Computed values

hybrid DFT (HSE06) predicts that As substituting for Ga near the pseudomorphic In0.5Ga0.5As/InP(001) interface (2.3 Å into the In0.5Ga0.5As from interface 1, at a site bonded to 4 As) (remark: one site in one model; this method missed its lab check) has a transition level above valence band of InP (+1/0) of 0.93 eV and a transition level below conduction band of InP (+1/0) of 0.39 eV.

HISS gives H_i in the interface region of Al2O3 on In-terminated InP(001) (1.7 Å into the InP from interface 2, the lower cation-terminated (001) face of InP against Al2O3, bonded to 1 P at charge +1, bonded to 1 P at charge -1) (remark: one site in one model; one charge is only metastable; the same calculation in HSE06 missed its lab check) a transition level above valence band of InP (+1/0) of 1.82 eV.